crystal, space group, method, minimum center-to-center spacing of two waveguides at a wavelength of 1550 nm [nm]
monoclinic AgAsS2, "Cc, #9", "MPB, on r2SCAN+rVV10 with the gap of HSE06", 1020
tetragonal AgGa2AsP4, "I-42m, #121", "MPB, on r2SCAN with the gap of HSE06", 962
orthorhombic Zn4Sb2Te3, "P2221, #17", "MPB, on r2SCAN+rVV10 with the gap of HSE06", 1164
2H-WSeS, "P63mc, #186", "MPB, on r2SCAN+rVV10 with the gap of HSE06", 918
zinc-blende BAs, -, "MPB, on r2SCAN with the gap of HSE06", 1278
trigonal Ga3Mo4Se10S, "P321, #150", "MPB, on r2SCAN+rVV10 with the gap of HSE06", 1003
monoclinic In6Te11Se4, "Cm, #8", "MPB, on r2SCAN+rVV10 with the gap of HSE06", 905